Calculated properties

| compound | symmetry | method | magnetic moment per atom [μB/atom] |
|---|---|---|---|
| LuInO₃ | P6₃cm | r²SCANh | 0.00 |